Simulation summary

* orthorhombic hafnium titanium vanadium nitride (HfTiVN3) (Imm2), (010) surface plane, 6.5 Å thin film: DFT (PBE) calculated band gap 0.00 eV
* monoclinic GeHfN2O (Cm): SCAN calculated band gap 3.05 eV
* orthorhombic silver lithium sulfide (AgLiS) (Cmcm), (100) surface plane, 9.0 Å thin film: PBE0@PBE calculated band gap 3.67 eV
* Si3AsP2, two-dimensional (2D) nanosheet: r2SCAN+D3(BJ) calculated band gap 1.85 eV
* BaSrSnTiO6 (F-43m): DFT (PBE) calculated band gap 2.90 eV
* RhCo (R-3m), (10-10) surface, 5.3 Å film: DFT (PBE) calculated band gap 0.00 eV
* monoclinic niobium vanadium oxide (NbVO5) (Cm): hybrid DFT (HSE06) calculated band gap 3.13 eV
* orthorhombic Ga3As2Sb (Imm2), (010) surface plane, 6.3 Å thin film: HSE06+D3(BJ) calculated band gap 0.60 eV
* monoclinic Ti3CoNi2GeSi2 (Pm): DFT (PBE) calculated band gap 0.00 eV
* monoclinic ordered CoGe0.5Si0.5 (C2/m), (100) surface plane, 11.6 Å thin film: DFT (PBE) calculated band gap 0.00 eV
* chromium sulfur bromide, two-dimensional (2D) nanosheet: HSE03 calculated band gap 1.56 eV
* orthorhombic tantalum vanadium oxide (TaVO5) (Pmn21), (100) surface plane, 5.6 Å thin film: HSEsol calculated band gap 2.98 eV